Computed values

| Compound | Symmetry | Case | Theory | Result |
|---|---|---|---|---|
| chalcopyrite magnesium silicon arsenide | - | Ni substituting for Mg (NiMg) | r2SCAN with HSE06 band edges | unpaired-spin count for q = +1 1; unpaired-spin count for q = 0 2; unpaired-spin count for q = -1 1 |
| UP2S7 | Fddd, no. 70 | (111) surface plane, outermost layer 2 S, subsurface S | r2SCAN+rVV10 | surface energy σ 0.41 J m-2 |
| Zr5Sn3N | P63/mcm, no. 193 | (0001) surface plane, outermost layer a half-occupied layer of Zr2N, subsurface Zr3Sn3 | DFT (r2SCAN) | work function φ 3.27 eV |
| θ-tantalum nitride | - | dilute Ti substituting for Ta (TiTa) | DFT (r2SCAN) | E_sol at the solubility limit 0.58 eV; volume change -1.8 Å³ per solute atom |